Simulation summary

HfIrAl [P-62m] by r2SCAN => main component V_zz of the EFG tensor at Hf 11.0 ×10²¹ V/m², size of the Hf NMR quadrupolar coupling C_Q 899 MHz, highest Hf NQR frequency 192 MHz
Sb2Te3 [P-3m1], hole transport by r2SCAN+SOC (remark: The undoped crystal's own electrons and holes change the coefficient by 10 μV/K or more up to 10¹⁸ per cm³ at 300 K, up to 10¹⁹ at 600 K and up to 10²⁰ at 900 K, and the second set's often at heavier doping and lower temperature too. Those values hang on the gap, and on giving electrons and holes the same relaxation time. r2SCAN usually makes a gap too narrow. HSE06 gives these bands a gap of 0.16 eV) => peak thermoelectric power factor per relaxation time at 300 K 17 ×10¹⁰ W/(m K² s), peak thermoelectric power factor per relaxation time at 600 K 45 ×10¹⁰ W/(m K² s), peak thermoelectric power factor per relaxation time at 900 K 80 ×10¹⁰ W/(m K² s)
Rb2Si2O5 [C2/c], hole transport by r2SCAN+SOC (remark: The holes are so heavy that they may hop rather than move in bands, which the calculation assumes) => peak thermoelectric power factor per relaxation time at 300 K 5.2 ×10¹⁰ W/(m K² s), peak thermoelectric power factor per relaxation time at 600 K 4.6 ×10¹⁰ W/(m K² s), peak thermoelectric power factor per relaxation time at 900 K 4.7 ×10¹⁰ W/(m K² s)
SnPaCs2Te4 [P2/m] by r2SCAN+rVV10 => magnetic moment per atom 0.00 μB per atom
PdIrMo2 [Pmm2], iridium-193 Mössbauer spectra by r2SCAN => Ir quadrupole splitting 0.62 mm/s, main component V_zz of the EFG tensor at Ir 3.96 ×10²¹ V/m², electric field gradient asymmetry η at the iridium nucleus 0.26
glassy TaO (atomic ratio Ta:O = 28.6:71.4), silver replacing tantalum (Ag_{Ta}) by HSE06 (remark: this method missed its lab check; a learned potential made the glass; only 3 of 6 sites gave a value) => standard deviation of the vertical -2 → -3 trap level above the valence band edge, taken over sites 0.23 eV
Ir2MoTi3 [Cmmm] by r2SCAN => size of the Ir NMR quadrupolar coupling C_Q 362 MHz, highest Ir NQR frequency 181 MHz
melt-quenched amorphous Zr–Ni (71 at.% Zr and 29 at.% Ni) by r2SCAN (remark: a learned potential made the glass) => Young's modulus E 59.476 GPa
Rh2O3(II)-type In2O3, nitrogen replacing oxygen (N_{O}), site 8d at 0.15 0.39 0.4 by r2SCAN with HSE06 band edges => zero-phonon line energy E_ZPL for capture of a hole by the defect with charge -1 2.11 eV, reorganization energy for hole capture by the q = -1 defect 0.79 eV, average phonon energy for hole capture in charge state -1 44 meV, lower-bound estimate of the Huang–Rhys parameter S for hole trapping in charge state -1 18.0, ΔE_b (classical, nonradiative hole capture, q = -1) 0.55 eV, luminescence band maximum for radiative capture of a hole by the defect with charge -1 1.32 eV
clinobarylite (Be2BaSi2O7), nickel replacing beryllium (Ni_{Be}), in the growth that favours it most by r2SCAN with HSE06 band edges => formation energy in the +2 charge state with the Fermi level at the valence band maximum -1.30 eV, formation energy in the +1 charge state with the Fermi level at the valence band maximum -1.18 eV
enargite-type Cu3PSe4, hydrogen interstitial (H_{i}) by HSE06 => trap level E_t − E_v (-/+) 0.21 eV, trap depth E_c − E_t (-/+) 0.85 eV
In3Ir2Mg3 [P-62m] by r2SCAN => size of the Ir NMR quadrupolar coupling C_Q 79.6 MHz, highest Ir NQR frequency 39.8 MHz
SiGe(110)/AlP(110) heterojunction by r2SCAN+rVV10 with dielectric-dependent hybrid r2SCAN band edges (remark: not checked against measurements) => conduction band discontinuity ΔE_c (positive if higher in SiGe) 0.16 eV
K2AuAs [Cmcm] by r2SCAN+rVV10 => main component V_zz of the EFG tensor at Au -50.3 ×10²¹ V/m², electric field gradient asymmetry η at the gold nucleus 0.18
IrNi2Sr [R3m] by r2SCAN => main component V_zz of the EFG tensor at Ir 17.3 ×10²¹ V/m², electric field gradient asymmetry η at the iridium nucleus 0.00
X2-Lu2SiO5 [C2/c], chlorine replacing oxygen (Cl_{O}), site 8f at 0.02 0.1 0.9, in the growth that favours it most by r2SCAN with HSE06 band edges => defect formation energy at mid-gap 0.45 eV
GaAgSr6 [I4/mmm] by r2SCAN => main component V_zz of the EFG tensor at Ag 3.95 ×10²¹ V/m², electric field gradient asymmetry η at the silver nucleus 0.00, main component V_zz of the EFG tensor at Ga 0.75 ×10²¹ V/m², electric field gradient asymmetry η at the gallium nucleus 0.00, size of the Ga NMR quadrupolar coupling C_Q 3.09 MHz, highest Ga NQR frequency 1.55 MHz
MnBi3Na4S8 [R-3m] by HSE06 => calculated bandgap 0.15 eV
AuYb4LiO8 [Cmmm], gold-197 Mössbauer spectra by r2SCAN => Au quadrupole splitting 3.18 mm/s, main component V_zz of the EFG tensor at Au 30.0 ×10²¹ V/m², electric field gradient asymmetry η at the gold nucleus 0.00
VBiCa2O6 [Cmc2_1], nitrogen replacing oxygen (N_{O}), site 4a at 0 0.05 0.32 by r2SCAN with HSE06 band edges => trap level E_t − E_v (-/0) 0.86 eV, trap depth E_c − E_t (-/0) 3.34 eV
ordered Sc0.5Al0.5N [Pmc2_1], oxygen replacing nitrogen (O_{N}), site 2b at 0.5 0.36 0.1, in the growth that favours it most by r2SCAN with HSE06 band edges => defect formation energy at mid-gap -0.35 eV
film of hexagonal Si3N4(11-20) on BaGeO3(001) by r2SCAN+rVV10 => interface dipole 2.87 eV
glassy TiLaBiOx (Ti:La:Bi = 40:37:23) by r2SCAN (remark: a learned potential made the glass) => total dielectric constant (electronic + ionic) 26.121
ZnAuBa [Immm] by r2SCAN => main component V_zz of the EFG tensor at Au 25.9 ×10²¹ V/m², electric field gradient asymmetry η at the gold nucleus 0.34
Co2IrAl4 [R-3m] by r2SCAN => electric field gradient asymmetry η at the cobalt nucleus 0.60, main component V_zz of the EFG tensor at Ir 1.99 ×10²¹ V/m², electric field gradient asymmetry η at the iridium nucleus 0.06
RbTmP4O12 [P21/c], interstitial Rb, in the growth that favours it most by r2SCAN with HSE06 band edges (remark: further charges may be stable) => formation energy in the +1 charge state with the Fermi level at the valence band maximum -1.85 eV
NiCu [P63/mmc] by r2SCAN+SOC => magnetocrystalline anisotropy energy per unit volume -0.024 MJ/m³, magnetocrystalline anisotropy (MCA) -0.0032 meV per magnetic atom
AlAuLa [Pnma] by r2SCAN => main component V_zz of the EFG tensor at Au 8.72 ×10²¹ V/m², electric field gradient asymmetry η at the gold nucleus 0.70
ScTiAs2 [R-3m] by r2SCAN+SOC => magnetocrystalline anisotropy energy per unit volume -0.048 MJ/m³, magnetocrystalline anisotropy (MCA) -0.023 meV per magnetic atom
Ge covered by a-Al0.7Ga0.3O1.09N0.27 by r2SCAN (remark: a learned potential made the glass; this method failed its lab check) => dielectric layer mass density 3.765 g cm⁻³, high-frequency dielectric constant of the insulator 3.297
AgFeO4 [P-1] by HSE06 => magnitude of the largest Fe magnetic moment within atomic spheres 3.19 μ_B, magnitude of the largest O magnetic moment within atomic spheres 0.42 μ_B, magnitude of the largest Ag magnetic moment within atomic spheres 0.28 μ_B
AgCuF6 [P312] by r2SCAN => rms atomic displacement of silver per Cartesian direction at 0 K 0.034 Å, rms atomic displacement of copper per Cartesian direction at 0 K 0.038 Å, rms atomic displacement of fluorine per Cartesian direction at 0 K 0.062 Å